First-principles data

Mg5Pt4Cu (P4/mmm)
functional: r²SCAN
electronic density of states at the Fermi level N(E_F): 0.23 per eV per atom

ScZr2AuN (P4/mmm)
functional: r²SCAN
electronic density of states at the Fermi level N(E_F): 0.31 per eV per atom

LiHfAl6 (P4/mmm)
functional: r²SCAN
electronic density of states at the Fermi level N(E_F): 0.33 per eV per atom

Sc2PtZn2 (Cmmm)
functional: r²SCAN
electronic density of states at the Fermi level N(E_F): 0.51 per eV per atom

Ti2InC (P63/mmc)
functional: r²SCAN
electronic density of states at the Fermi level N(E_F): 0.28 per eV per atom

BaAu3Al2 (Cmcm)
functional: r²SCAN
electronic density of states at the Fermi level N(E_F): 0.46 per eV per atom

Ho3Cu4Si4 (Immm)
functional: r²SCAN
electronic density of states at the Fermi level N(E_F): 0.20 per eV per atom

Cu3RuF8 (P21)
functional: r2SCAN+U
electronic density of states at the Fermi level N(E_F): 0.31 per eV per atom